When IrIn4 (Fmmm) is calculated with PET-MAD-S 1.6 (machine-learned potential), the elastic Debye temperature θ_D is 151.5 K.

When PtAuNiGa (P4/mmm) (2 + 2 superlattice) is calculated with GGA-PBEsol, the VRH shear modulus G is 47.62 GPa, the VRH-averaged elastic modulus E is 132.1 GPa, the Poisson's ratio (Voigt–Reuss–Hill average) is 0.387, the longitudinal acoustic velocity (polycrystalline average) is 4.109 km s⁻¹, the polycrystalline shear wave velocity is 1.763 km s⁻¹ and the elastic Debye temperature θ_D is 245.5 K.